Ce2Pd21Si6 (Fm-3m) was studied in r2SCAN meta-GGA, where its states at the Fermi level equals 0.56 per eV per atom.